ullmannite-type BiIrTe
functional: r2SCAN+D4
density: 12.54 g/cm^3
energy above the lowest-energy combination of other phases: -95 meV per atom
observed: BiIrTe (mayingite, Pa-3): density = 12.77 g/cm³ (from X-ray cell)

Hg3Br5Cl (space group Cmc2_1)
functional: r2SCAN+rVV10
density: 6.19 g/cm^3
energy above the lowest-energy combination of other phases: 2 meV per atom
E_coh: 1.81 eV/atom

potassium metaarsenate (space group R-3)
functional: r2SCAN
density: 3.10 g/cm^3
energy above the lowest-energy combination of other phases: -22 meV per atom
E_coh: 4.12 eV/atom

sodium uranium phosphide (Na15U2P3) (space group R-3m)
functional: r2SCAN
density: 2.13 g/cm^3
energy above the lowest-energy combination of other phases: 64 meV per atom
E_coh: 2.16 eV/atom
total DOS at the Fermi energy: 0.54 per eV per atom

rubidium lead trichloride (space group Cmcm)
functional: r2SCAN+rVV10
density: 4.27 g/cm^3
energy above the lowest-energy combination of other phases: 17 meV per atom
E_coh: 3.37 eV/atom

CuTe2I (space group P2_1/c)
functional: PBE
density: 5.24 g/cm^3
energy above the lowest-energy combination of other phases: -21 meV per atom
E_coh: 2.54 eV/atom

radium iron molybdenum oxide (Ra2FeMoO6) (space group Fm-3m)
functional: r2SCAN
density: 8.48 g/cm^3
E_coh: 5.50 eV/atom
total DOS at the Fermi energy: 0.19 per eV per atom

HfZrO4 (space group P21)
functional: r2SCAN
density: 8.20 g/cm^3
energy above the lowest-energy combination of other phases: 19 meV per atom
E_coh: 7.66 eV/atom